DFT results

Compound & Space group & Case & Functional & Remark & Result \\
\hline
rubidium hexafluorotantalate (RbTaF$_{6}$) & Fm$\bar{3}$m & +2% [111] uniaxial strain & r2SCAN meta-GGA & doubtful: two programs disagree under PBEsol & lowest zone-centre optic mode frequency (negative when imaginary) 14.75 cm⁻¹ \\
C$_{3}$SiV$_{2}$Zr$_{2}$ & Imm2 & - & r2SCAN meta-GGA & - & crystal density 5.746 g/cm^3; average nearest-neighbour interatomic distance 2.126 Å; lattice parameter a 4.612 Å; b-axis length 4.705 Å; c 9.282 Å; average of the 6 shortest interatomic distances from the V site 2.298 Å \\
anticotunnite lithia & - & - & RPA@r2SCAN & doubtful: it includes the strain energy of another functional's geometry & energy difference ΔE with respect to the Fm$\bar{3}$m phase 85.35 meV per atom \\
MgRhZn & Imma & on the lattice of MgAgZn & r2SCAN meta-GGA & - & electron-phonon coupling strength λ 0.480; electronic MFP λ$_{e}$ (T = 300 K) 5.069 nm \\